DFT results

compound  case  theory  r_min(P–Rh) measured from the solute [Å]  Bader charge of solute P [e]  phosphorus solute atomic volume from Voronoi analysis [Å³]
phosphorus at the Σ9 (221)[1-10] symmetric tilt grain boundary in fcc rhodium  ground-state solute position, one solute per 0.87 nm² of boundary  r2SCAN  2.19  0.19  11.1